Simulation summary

According to PBE, monoclinic PdNi3Ge2Si2 [No. 6] ((001) in-plane biaxial strain of -1%) has a longest distance from Si to its first shell of neighbours of 2.832 Å and a strain normal to the (001) plane of 1.145 %.
At the PBEsol level, monoclinic SnGeSi [No. 12] ((001) in-plane biaxial strain of -0.5%) shows a longest distance from Si to its first shell of neighbours of 2.585 Å and a strain normal to the (001) plane of 0.380 %.
At the PBE level, monoclinic SiGe [No. 12] ((100) in-plane biaxial strain of -1.5%) shows a longest distance from Si to its first shell of neighbours of 2.433 Å and a strain normal to the (100) plane of 0.738 %.
According to PBEsol, orthorhombic GeSi2 [No. 74] (under 3 GPa) has a longest distance from Si to its first shell of neighbours of 2.381 Å and a change in volume of -3.196 %.